First-principles data

We ran HSEsol on Ta2V3Sn (P63/mmc) and found that its density of states within about 0.4 eV of the Fermi level is 0.839 states/eV per atom, its elastic constant C11 is 194.6 GPa, its elastic constant C12 is 149.9 GPa, its elastic constant C13 is 205.8 GPa, its elastic constant C33 is 318.4 GPa and its elastic constant C44 is -39.17 GPa.
When Nb2WCu2Al4 (Cm) is calculated with PBEsol, the density of states within about 0.4 eV of the Fermi level is 0.621 states/eV per atom.
When Nb₂Sn₃ (Cmce) is calculated with PBEsol, the density of states within about 0.4 eV of the Fermi level is 0.573 states/eV per atom.
When N substituting for B in Ta2Co6B (Fm-3m) (1 in 4) is calculated with r2SCAN, the density of states within about 0.4 eV of the Fermi level is 0.494 states/eV per atom, the net spin moment of the cell is 0.067 μB and the largest spin moment on one atom is 0.616 μB.